DFT results

* adsorbate-free Au(111) surface, ordered monolayer of the thiol C11H24S (R-SH → RS* + ½ H2, R = undecyl), 2-molecule cell, 3.92 molecules/nm²: rev-vdW-DF2 (remark: not checked against measurements; without the metal adatoms that real thiolates bind; without the herringbone reconstruction) ΔE_rxn per molecule (vs uncoated surface + gas, negative if favourable) -1.42 eV, reaction energy per unit area relative to the uncoated surface and gas-phase molecules (negative = favorable) -5.6 eV/nm²
* perovskite polymorph of LaLuO3, (001) epilayer with -2% biaxial strain, sp. gr. P21/m, pseudocubic a ≤ b: LDA (remark: the same calculation in PBEsol on the r2SCAN+rVV10 structure missed its lab check) optical dielectric constant along the a axis 4.75, high-frequency dielectric constant along b 4.54, clamped-ion dielectric constant in the c direction 4.79
* isolated slab with 8 metal-atom layers built from bulk ferroelectric Pca21 HfO2 in the (011) orientation, polar axis along c, each face with 1 × (2 N substituted for 3 O) per 37 Å² surface cell: PBEsol on r2SCAN+rVV10 geometries (remark: not checked against measurements; includes the effect of the field from its faces' net charge) area-normalized excess energy ΔE/2A (average of both faces, relative to the crystal and free NH3 and H2O at 0 K) 3.424 J m-2, total energy referenced to the monoclinic (P21/c) bulk crystal and isolated NH3 and H2O at T = 0 K 1052.1 meV per cation
* Si(100)-(2×1), with one Cl on each dimer atom, etch step (*Si)SiCl3 + HCl(g) → *SiH + SiCl4(g) (HCl breaking the last Si-Si back bond; once the site has reacted with 2 Cl2), 1.18 nm² cell: r2SCAN+rVV10 (remark: includes the strain of a crowded layer) ΔZPE_ads (before reaction) 0.03 eV, zero-point energy correction to the reaction energy, from separated reactants to separated products 0.06 eV